Simulation summary

| crystal | case | functional | remark | average H–N ICOHP of added H bonded to 1 N [eV] | mean ICOBI per H–N bond, added H with 1 N neighbors |
|---|---|---|---|---|---|
| GaN(10-10), with one OH on each top Ga and one H on each top N, after adsorbing 1.0 HF per nm² | 0.99 nm² cell | r2SCAN+rVV10 | a rebuilt layer, which a real surface needn't reach; from a provisional projection | -8.80 | 0.89 |
| a rearranged form of bare β-Si3N4(0001), after adsorbing 0.7 HF per nm² | 1.50 nm² cell | r2SCAN+rVV10 | from a provisional projection | -8.60 | 0.85 |